{"compound": "SrSb2SnO6", "space_group": "R3", "method": "PBEsol", "stiffness matrix element C44 [GPa]": 17.11, "highest Γ-point phonon frequency of the simulation cell [cm^-1]": 652.9, "νH": 0.227, "polycrystalline longitudinal elastic wave velocity vl [km s⁻¹]": 3.131, "isotropic aggregate VS [km s⁻¹]": 1.861, "Debye temperature from elastic constants [K]": 238.7}
{"compound": "Sr4ZnAl intermetallic", "space_group": "P4/mmm, #123", "method": "HSE06", "remark": "doubtful: it includes the strain energy of another functional's geometry", "formation energy [eV per atom]": -0.09}
{"compound": "strontium calcium niobium boride SrCaNb2B8", "space_group": "Immm, #71", "method": "PBEsol", "volume [A^3/atom]": 10.6}
{"compound": "Ba2CN2BrI", "space_group": "Cm", "method": "MACE-MPA-0+D3(BJ) (machine-learned potential)", "volume [A^3/atom]": 28.3}
{"compound": "Be5S4Te", "space_group": "I-4m2", "method": "r2SCAN", "remark": "without LO-TO splitting", "highest optical phonon frequency at Γ [cm^-1]": 632}
{"compound": "In2SnTe3S2", "space_group": "P1, #1", "method": "B1WC", "calculated band gap [eV]": 1.38}
{"compound": "tantalum aluminum boride Ta3AlB8", "space_group": "P6/mmm, #191", "method": "r²SCAN+rVV10", "volume [A^3/atom]": 9.0}
{"compound": "copper indium gallium sulfide Cu2InGaS4", "space_group": "I-4, #82", "method": "HSE06", "calculated band gap [eV]": 1.74}
{"compound": "YScNb2O8", "space_group": "I-4", "method": "HSE06", "remark": "doubtful: it includes the strain energy of another functional's geometry", "energy of mixing ΔE_mix (reference states: YNbO4 and ScNbO4, both in space group I41/a) [meV per atom]": 14.48}
{"compound": "zirconium titanium oxide ZrTi2O", "space_group": "Cmmm, #65", "method": "PBEsol+DMFT", "largest paramagnetic-state d-shell local moment at long times [μ_B]": 0.089, "largest instantaneous d-electron local moment [μ_B]": 1.595, "quasiparticle mass renormalization": 1.143}
{"compound": "scandium bismuth oxide Sc2BiO2", "space_group": "I4/mmm, #139", "method": "SevenNet-0 (machine-learned potential)", "K0 [GPa]": 65}
{"compound": "Sn3S3Se2Te", "space_group": "P3m1, #156", "method": "rVV10", "lowest zone-center optical phonon frequency (negative if imaginary) [cm^-1]": 18.04}
{"compound": "ScAg2Ga", "space_group": "P4/mmm", "method": "rev-vdW-DF2", "DOS within ~0.2 eV of EF [states/eV per atom]": 0.481, "⟨vF⟩ [10⁵ m/s]": 4.952}
{"compound": "BSi2P", "space_group": "I-42d, #122", "method": "HSE06", "lowest zone-center optical phonon frequency (negative if imaginary) [cm^-1]": 214.8}
{"compound": "Lu4N2S2Se", "space_group": "C2/m, #12", "method": "PBEsol", "formation energy [eV per atom]": -1.91}
{"compound": "Ti2Mo2Cu intermetallic", "space_group": "I4/mmm, #139", "method": "HSE06", "calculated band gap [eV]": 0.00}